DFT results

Crystal, Space group, Case, Functional, Remark, Result
GdCu2In (110), #225, film thickness 4.6 Å, PBEsol+SOC, -, mean density of states in a window of roughly ±0.2 eV centred on EF 1.290 states/eV per atom; max. atomic spin moment ms 6.706 μ_B; maximum absolute local orbital moment 0.243 μ_B
CsGeBiBr6 (11-20), #149, film thickness 10.9 Å, HSE12s, doubtful: it includes the strain energy of another functional's geometry, specific surface energy 0.10 J m⁻²
Ba4Au3Al, Pmm2, "neutral Al vacancy, 32-atom cell", DFT-r2SCAN, -, largest displacement of a host atom 0.389 Å
TaMn2Ge (110), #225, film thickness 6.2 Å, DFT-HSE06, doubtful: it includes the strain energy of another functional's geometry, specific surface energy 1.36 J m⁻²
Zr3InC, C2/m, "(110) surface, 8.4 Å film", DFT-PBEsol, -, specific surface energy 1.87 J m⁻²
SrSnTeO6, P312, -, DFT-HSE06, -, a-axis lattice constant 5.308 Å; unit-cell parameter c 5.382 Å; ρ_calc 5.437 g/cm3; mean NN distance 2.012 Å; smallest interatomic separation 1.927 Å
Sc5Pd2As, #69, "neutral missing As atom, 32-atom host supercell", DFT-r2SCAN, -, mean radial shift ⟨Δr⟩ of the defect's first neighbours (negative if inward) 0.037 Å; largest displacement of a host atom 0.060 Å
SnS2, #141, "substitutional Lu on the Sn site, 1 of 8 replaced", DFT-HSE06, doubtful: it includes the strain energy of another functional's geometry, ΔE_sub -2.41 eV
NaTlS3, #8, "neutral Na-on-Tl antisite, relative to the pure elements, supercell of 30 atoms", PET-OMat-S (machine-learned potential), -, formation energy -1.12 eV
In2Ge (110), #225, film thickness 4.8 Å, DFT-r2SCAN, doubtful, mean NN distance 2.880 Å; smallest interatomic separation 2.880 Å
Ti2Sn2SSe7, P3m1, -, rVV10, -, mean density of states in a window of roughly ±0.4 eV centred on EF 0.376 states/eV per atom
KPbP, #186, "neutral missing Pb atom, 24-atom host supercell", DFT-HSE06, -, calculated max. energy gap near EF 0.840 eV; calculated E_LUMO − E_HOMO 0.000 eV
Zr4PtAg, P4/mmm, -, DFT-r2SCAN, -, mean atomic volume 20.7 A^3/atom
Zn2Mo3O8, P63mc, "Ta substituting for Mo, 1 in 6", DFT-PBEsol, doubtful: this method may have relaxed the cell to another structure than the given one, a-axis lattice constant 5.797 Å; unit-cell parameter c 10.35 Å; average nearest-neighbor distance at the 6-coordinate dopant site 2.027 Å; atomic volume change ΔΩ/Ω0 0.729 %
CuAlTe2, -, "neutral missing Te atom (site 1 of 2) in a sheet, 36-atom host supercell", HSEsol, -, electron affinity (EA) 3.48 eV
Pb4SSeTe2, #8, -, DFT-PBEsol, -, smallest interatomic separation 2.975 Å
InGa3B2As6, #6, "substitutional P on the As site (site 3 of 6), 1 of 12 replaced", WC, -, mean density of states in a window of roughly ±0.4 eV centred on EF 0.038 states/eV per atom
BaPt4Si4, #87, "substitutional La on the Ba site, 1 of 4 replaced", r2SCAN+SOC, doubtful: it includes the strain energy of another functional's geometry, ΔE_sub 0.02 eV
Ba2LaNbO6, #12, "substitutional Zn on the Nb site, 1 of 4 replaced", DFT-r2SCAN, -, a-axis lattice constant 10.49 Å; unit-cell parameter b 6.077 Å; unit-cell parameter c 6.147 Å; average nearest-neighbor distance at the 6-coordinate dopant site 2.029 Å; atomic volume change ΔΩ/Ω0 -1.230 %
CaMgSc2Zn4, #166, "neutral Sc-on-Zn antisite (next to 3 Ca, 1 Mg, 4 Sc and 6 Zn), 32-atom host supercell", HSE12s, -, mean density of states in a window of roughly ±0.4 eV centred on EF 0.486 states/eV per atom
Y5Ge3, P63/mcm, "Bi substituting for Y (8-fold site), 1 in 20", HISS, -, mean density of states in a window of roughly ±0.4 eV centred on EF 0.401 states/eV per atom
perovskite KVF3, Pm-3m, -, DFT-PBEsol, not the ground state, max. atomic spin moment ms 2.181 μ_B
YAgS2, #62, "neutral missing Ag atom, 32-atom host supercell", DFT-HSE06, "doubtful: the k-mesh, or the interpolation on it, may be too coarse", calculated max. energy gap near EF 3.210 eV
YInGeS4, #4, "substitutional Sc on the Y site, 1 of 4 replaced", DFT-PBEsol, -, ΔE_sub 0.79 eV
CaLa2Zn (001), #71, film thickness 18.4 Å, DFT-HSE06, -, work function 2.50 eV
Pb2SnS3 (010), #59, film thickness 18.6 Å, BLYP, doubtful: it includes the strain energy of another functional's geometry, specific surface energy 0.19 J m⁻²
Sc3PdCu8, P3m1, "neutral Sc vacancy (next to 12 Cu, 1 Pd and 3 Sc), 36-atom cell", DFT-PBEsol, -, mean density of states in a window of roughly ±0.4 eV centred on EF 0.608 states/eV per atom
In6Te3SeS4, P1, -, DFT-r2SCAN, -, calculated electronic band gap 0.00 eV
Pb4S2SeTe, #99, "substitutional Sb on the Te site, 1 of 4 replaced", DFT-r2SCAN, -, a-axis lattice constant 4.354 Å; unit-cell parameter c 12.53 Å; average nearest-neighbor distance at the 6-coordinate dopant site 3.120 Å; atomic volume change ΔΩ/Ω0 -0.673 %
AgCuBiO4, #74, "neutral interstitial Bi, 28-atom host supercell", GAM, -, mean density of states in a window of roughly ±0.4 eV centred on EF 0.359 states/eV per atom; spin polarisation in the vicinity of the Fermi level 7.06 %; cell spin magnetic moment 0.872 μ_B; max. atomic spin moment ms 0.247 μ_B
Ta4N5, I4/m, "Fe substituting for Ta, 1 in 16", DFT-PBEsol, -, ΔE_sub 2.91 eV
RbCa2Cl5, #71, "neutral O in an interstitial position, relative to the pure elements, supercell of 32 atoms", SevenNet-l3i5+D3(BJ) (machine-learned potential), -, formation energy 0.82 eV